First-principles data

With r2SCAN+rVV10, we obtain for Zn substituting for Mn in Ti2MnOs (Fm-3m) (1 in 8) a density of electronic states g(E) within roughly 0.4 eV on either side of the Fermi level of 0.596 states/eV per atom, a near-E<sub>F</sub> spin polarization of -52.15 % and a largest atomic spin magnetic moment of 1.450 Bohr magnetons.
Calculations on Te substituting for P in SrCuP (P63/mmc) (1 in 8) with PBEsol (remark: doubtful) yield a density of electronic states g(E) within roughly 0.4 eV on either side of the Fermi level of 0.235 states/eV per atom.
With WC, we obtain for C substituting for N in HfWN2 (P-6m2) (1 in 18) a density of electronic states g(E) within roughly 0.4 eV on either side of the Fermi level of 0.327 states/eV per atom.
With PBE+D3(BJ), we obtain for monoclinic Mo₃ReS₈ (Cm, no. 8) (remark: doubtful) a density of electronic states g(E) within roughly 0.4 eV on either side of the Fermi level of 0.349 states/eV per atom.
With optB88-vdW, we obtain for trigonal WTaS<sub>2</sub>Se<sub>2</sub> (#156) a density of electronic states g(E) within roughly 0.4 eV on either side of the Fermi level of 0.355 states/eV per atom.
Calculations on a neutral vacancy on the Si sublattice (V<sub>Si</sub>) (site 2 of 4) in trigonal GeSi<sub>4</sub>C (#156) (24-atom cell) with PBE yield a density of electronic states g(E) within roughly 0.4 eV on either side of the Fermi level of 0.168 states/eV per atom.
Calculations on cubic TaTi (#221) with PBE yield a density of electronic states g(E) within roughly 0.4 eV on either side of the Fermi level of 1.831 states/eV per atom and a ΔE<sub>mix</sub> vs. Im-3m Ta and Im-3m Ti of 55.56 meV atom⁻¹.
Calculations on orthorhombic ordered Hf<sub>0.25</sub>Ti<sub>0.75</sub>N (#65) with PBEsol yield a density of electronic states g(E) within roughly 0.4 eV on either side of the Fermi level of 0.399 states/eV per atom.
Calculations on cubic YCu<sub>2</sub>Er (#225) with r2SCAN yield a density of electronic states g(E) within roughly 0.4 eV on either side of the Fermi level of 0.938 states/eV per atom, a near-E<sub>F</sub> spin polarization of -39.39 % and a largest atomic spin magnetic moment of 2.863 Bohr magnetons.
With PBE, we obtain for a neutral N vacancy in theta-TaN (P-6m2) (36-atom cell) (remark: doubtful) a density of electronic states g(E) within roughly 0.4 eV on either side of the Fermi level of 0.161 states/eV per atom.
Calculations on a neutral Na vacancy (20-fold site) in NaPt3B (P6/mmm) (30-atom cell) with r2SCAN yield a density of electronic states g(E) within roughly 0.4 eV on either side of the Fermi level of 0.281 states/eV per atom.
With PBEsol, we obtain for Ni6As2P (P-6) a density of electronic states g(E) within roughly 0.4 eV on either side of the Fermi level of 0.567 states/eV per atom and an excess enthalpy over a mechanical mixture of P-62m Ni<sub>2</sub>P and P-62m Ni<sub>2</sub>As of 3.814 meV atom⁻¹.
Calculations on Ta-site Sb (Sb<sub>Ta</sub>) in hexagonal TaMoS<sub>2</sub>Te<sub>2</sub> (#187) (1 in 4) with r2SCAN+rVV10 yield a density of electronic states g(E) within roughly 0.4 eV on either side of the Fermi level of 0.313 states/eV per atom.
With PBE, we obtain for cubic AuBe (#198) (remark: doubtful: the average over energy may be far from the value at the Fermi level itself, and can even change the other way) a density of electronic states g(E) within roughly 0.4 eV on either side of the Fermi level of 0.211 states/eV per atom.
Calculations on Ti-site Ag (Ag<sub>Ti</sub>) in rhombohedral TiTa<sub>2</sub>NbC<sub>4</sub> (#160) (1 in 4) with PBE yield a density of electronic states g(E) within roughly 0.4 eV on either side of the Fermi level of 0.366 states/eV per atom.
With r2SCAN, we obtain for a neutral N vacancy (site 2 of 3) in Hf3ZrCN3 (Pmm2) (32-atom cell) a density of electronic states g(E) within roughly 0.4 eV on either side of the Fermi level of 0.282 states/eV per atom.
Calculations on HfSSe (P-6m2) with SCAN yield a density of electronic states g(E) within roughly 0.4 eV on either side of the Fermi level of 0.141 states/eV per atom.
Calculations on trigonal CuInSSe (#156) with LDA yield a density of electronic states g(E) within roughly 0.4 eV on either side of the Fermi level of 0.225 states/eV per atom.
Calculations on a neutral vacancy on the Al sublattice (V<sub>Al</sub>) (site 1 of 3) in tetragonal SiAl<sub>7</sub> (#123) (32-atom cell) with PBE yield a density of electronic states g(E) within roughly 0.4 eV on either side of the Fermi level of 0.396 states/eV per atom.
Calculations on monoclinic Hf<sub>2</sub>TaNbWC<sub>5</sub> (#8) with WC yield a density of electronic states g(E) within roughly 0.4 eV on either side of the Fermi level of 0.316 states/eV per atom.
Calculations on Ni-site Zn (Zn<sub>Ni</sub>) in orthorhombic NiSi (#59) (under +0.75% of biaxial strain in the (001) plane, 6.25% Zn) with LDA yield a density of electronic states g(E) within roughly 0.4 eV on either side of the Fermi level of 0.355 states/eV per atom.
Calculations on N-site O (O<sub>N</sub>) (next to 1 Hf, 1 Ti and 4 Zr) in monoclinic ordered Hf<sub>0.2</sub>Zr<sub>0.4</sub>Ti<sub>0.4</sub>N (#8) (1 in 15) with PBE+U yield a density of electronic states g(E) within roughly 0.4 eV on either side of the Fermi level of 0.372 states/eV per atom.
Calculations on Zn-site Ga (Ga<sub>Zn</sub>) (6-fold site) in hexagonal AgZn<sub>2</sub> (#194) (12.5% Ga) with r2SCAN (remark: doubtful: the k-mesh, or the interpolation on it, may be too coarse) yield a density of electronic states g(E) within roughly 0.4 eV on either side of the Fermi level of 0.178 states/eV per atom.
With PW91, we obtain for orthorhombic RuNbO<sub>4</sub> (#65) a density of electronic states g(E) within roughly 0.4 eV on either side of the Fermi level of 0.642 states/eV per atom.
Calculations on α-Zr(11-20) (4.8 Å film) with r2SCAN yield a density of electronic states g(E) within roughly 0.4 eV on either side of the Fermi level of 1.440 states/eV per atom.
Calculations on monoclinic MnCo<sub>3</sub>Pt<sub>2</sub>Ni<sub>2</sub> (#12) with PBEsol yield a density of electronic states g(E) within roughly 0.4 eV on either side of the Fermi level of 1.115 states/eV per atom, a near-E<sub>F</sub> spin polarization of -39.83 % and a largest atomic spin magnetic moment of 3.103 Bohr magnetons.
With PBE+rVV10L, we obtain for cubic Ni<sub>3</sub>RuSi<sub>8</sub> (#221) a density of electronic states g(E) within roughly 0.4 eV on either side of the Fermi level of 0.218 states/eV per atom.
With PBE, we obtain for Mo-site Fe (Fe<sub>Mo</sub>) in a sheet of TaMoS<sub>4</sub> (16.7% Fe) (remark: doubtful) a density of electronic states g(E) within roughly 0.4 eV on either side of the Fermi level of 0.343 states/eV per atom.
Calculations on In-site Pb (Pb<sub>In</sub>) in cubic AuAgIn (#216) (1 in 8) with AM05 yield a density of electronic states g(E) within roughly 0.4 eV on either side of the Fermi level of 0.360 states/eV per atom.
With PBE, we obtain for LuAu2In (Fm-3m) a density of electronic states g(E) within roughly 0.4 eV on either side of the Fermi level of 0.387 states/eV per atom.
Calculations on monoclinic ordered GeS<sub>1.25</sub>Se<sub>0.75</sub> (#8) with PBEsol yield a density of electronic states g(E) within roughly 0.4 eV on either side of the Fermi level of 0.227 states/eV per atom.
Calculations on orthorhombic Nb<sub>2</sub>GeSe (#44) with WC yield a density of electronic states g(E) within roughly 0.4 eV on either side of the Fermi level of 0.308 states/eV per atom.